crystal & space group & case & theory & remark & result \\
\hline
tetragonal Zr2AuAl2(100) & #127 & 13.1 Å thin film & HISS+SOC & - & density of states within about 0.2 eV of the Fermi level 0.313 states/eV per atom \\
tetragonal Rh4Co(110) & #87 & 4.2 Å thin film & vdW-DF-C09 & - & calculated band gap 0.00 eV \\
keithconnite (Pd20Te7) & - & Ag replacing Pd (site 3 of 4), 1 out of 20 & PBEsol & - & substitution energy 0.38 eV \\
AuInTe2 & - & neutral Au-site vacancy in a sheet, 32-atom supercell, elemental reference states & r2SCAN & - & defect formation energy 0.73 eV \\
YSc2InN & P2/m & Ti substituting for Sc, 1 in 12 & SOGGA & - & density of states within about 0.4 eV of the Fermi level 0.530 states/eV per atom \\
B2O3-II & - & P replacing O (3-fold site), 1 out of 18 & DD-r2SCANH & - & calculated gap between filled and empty levels 4.971 eV; net spin moment of the cell 1 μB; largest spin moment on one atom 0.329 μB \\
rhombohedral CaIrGaAl(11-20) & #160 & 4.3 Å thin film & MACE-MPA-0 (machine-learned potential) & - & surface energy 0.93 J/m² \\
rhombohedral Ca2BiSb & #160 & neutral Ca-site vacancy (site 2 of 2), 32-atom supercell, elemental reference states & HSE06 & doubtful: it includes the strain energy of another functional's geometry & defect formation energy 3.05 eV \\
monoclinic FeTa2S6 & #8 & - & rVV10 & doubtful & hole mass (harmonic mean over directions) 1.947 m_e \\
tetragonal PdAuIn4 & #123 & - & r2SCAN & - & density of states within about 0.2 eV of the Fermi level 0.328 states/eV per atom \\
orthorhombic Sc4ZrNi2Bi & #69 & Ag replacing Bi, 1 out of 4 & HSE06 & - & density of states within about 0.4 eV of the Fermi level 0.620 states/eV per atom \\
monoclinic Sn8TeS7 & #8 & - & r2SCAN+rVV10 & - & density 5.208 g/cm³; mean distance to the nearest neighbour 2.650 Å; lattice constant a 9.151 Å; lattice constant b 8.027 Å; lattice constant c 11.30 Å; β of the conventional cell 90.13 ° \\